Calculated properties

According to PBE, RuCoNiAl$_{6}$ (space group P3m1, #156) (remark: doubtful: it includes the strain energy of another functional's geometry) has a ΔE$_{f}$ of -0.3 eV per atom.
At the PBEsol level, Zn$_{2}$AsI (space group P$\bar{6}$m2, #187) (under an applied pressure of 2 GPa) shows a mean atomic volume of 21 A^3/atom.
According to PBE+D3(BJ), CdZnTe$_{2}$ (space group P3m1, #156) (biaxially strained by +1.6% in the (0001) plane) has an orientationally averaged effective hole mass (harmonic average) of 0.208 m0.
At the r2SCAN level, HfNbW2Si4 (space group #25) shows a DOS within ~0.2 eV of E$_{F}$ of 0.397 states/eV per atom.